First-principles data

When the (01-1) surface plane of pyroxmangite (MnO3Si) (O (out of MnSiO4) termination above Mn, O, MnO3Si (out of MnSiO4), O, MnSi, MnO2, 2 O, MnSi2O2, O, MnO3 and MnSi2) is calculated with r2SCAN+U, the occupied surface-state energy relative to the VBM is 0.35 eV and the isotropic surface stress f (tensile positive) is 1.3 N/m.
When the Nb(Hf)–Al(Hf) center in monoclinic HfO2 is calculated with hybrid DFT (HSE06), the total magnetic moment in charge state +1 is 1 μ_B, the total magnetic moment in charge state 0 is 0 μ_B, the total magnetic moment in charge state -1 is 1 μ_B and the total magnetic moment in charge state -2 is 2 μ_B.